r2SCAN-D4/SMD//B3LYP-D4 run on aqueous-phase HF attack cleaving the B–O linkage of a B(OH)2-OSi(OH)3 cluster representing borosilicate glass, 3 added explicit waters, c(etchant) = 1 mol/L, along the associative path (remark: this method missed its lab check) finished: ΔG(separated reactants → reactant complex) at 25 °C = 10.0 kJ/mol, free energy of TS1 (B–F formation with H transfer) relative to the isolated reactants at 25 °C = 41.0 kJ/mol, free-energy difference at 25 °C (first intermediate, an adduct, minus separated reactants) = 12.6 kJ/mol, free energy of intermediate 2 (an adduct) with respect to the isolated reactants at 25 °C = 24.6 kJ/mol, relative Gibbs energy of TS3 (B-O scission, 25 °C, separated reactants = 0) = 36.2 kJ/mol, product-complex free energy at 25 °C, referenced to the free reactants = 9.8 kJ/mol
HSE06-D3(BJ)//r2SCAN+rVV10 run on amorphous Si3N4 with 4.3 NH2 and 4.3 NH per nm², reaction Mo(CO)6 → MoC6O6(NH2)* (in which the surface's Si-N bond parts, with what it took from the surface in brackets) at a full inhibitor layer of 2,2,6,6-tetramethyl-3,5-heptanedione (enol) (bound by Hthd + NH2* → C11H19O2* + NH3; 1.7 per nm²), less one molecule per cell,, 1.16 nm² cell (remark: not checked against measurements; its edge-sharing tetrahedra may be unusually reactive; one patch of a glass that a learned potential made; the reference layer relaxed to a lower form; the slab has a lower form) finished: ΔETS (vs. separated reactants) = 0.86 eV, activation barrier relative to the adsorbed state = 1.61 eV, transition-state energy difference between the inhibited and uninhibited surfaces (inhibited − uninhibited, each at its best site) = -0.02 eV, reaction energy to the adsorbed products, relative to the separated reactants = -0.62 eV
LAK on r2SCAN geometries run on amorphous In-Zn oxide (In:Zn = 1:1), O atom (bonded to 2 In and 2 Zn; to 4 Zn without the defect; 1.55 Å from the defect) at an O vacancy holding one H (charge +1; as H on metal; the missing O was bonded to 3 In and 1 Zn; nearest metals In at 2.0 Å, In at 2.3 Å, In at 2.5 Å, Zn at 2.6 Å and Zn at 2.6 Å) (remark: such values missed their lab check; a learned potential made the glass) finished: ¹⁷O quadrupolar coupling constant C_Q = -1.80 MHz
rev-vdW-DF2//r2SCAN+rVV10 run on Si0.5Ge0.5(100)-(2×1) with one Cl per dimer atom, etch step (*Ge)(*Si)SiCl2 → the surface without it + SiCl2(g) (SiCl2 leaving; once the site has reacted with 1 HCl), 1.22 nm² surface cell (remark: not checked against measurements; includes the strain of a crowded layer; one random arrangement of the alloy; the product is barely a minimum) finished: ΔEr for forming the adsorbed products, before they desorb = 1.64 eV